Simulation summary

* GeTaCSn [Pmm2, orthorhombic], constrained to the GePbCSn lattice: PBE average distance from each atom to its closest neighbor 2.354 Å, mean distance between the tantalum site and the 2 closest atoms 2.204 Å
* MgSn5O6 [Pm], at 2.5 GPa: PBE+D3(BJ) electron band mass 0.50 mₑ
* Sr2ZrTiO6 [Fm-3m]: PBEsol+U mean atomic volume 13 Å³ per atom
* TiSiO4 [Cmmm, orthorhombic]: GW (G0W0 from PBE) computed band-gap energy 2.8 eV